Simulation summary

HSE06+SOC gives holes in Na₃P₃O₆N₃H₃·H₂O (space group C2, no. 5) (remark: The holes are so heavy that they may hop rather than move in bands, which the calculation assumes) a thermoelectric power (TEP) at 600 K with doping of 1e+18 per cubic centimetre of 768 μV K⁻¹, a thermoelectric power (TEP) at 600 K with doping of 1e+19 per cubic centimetre of 569 μV K⁻¹, a thermoelectric power (TEP) at 600 K with doping of 1e+20 per cubic centimetre of 370 μV K⁻¹ and a thermoelectric power (TEP) at 600 K with doping of 1e+21 per cubic centimetre of 168 μV K⁻¹.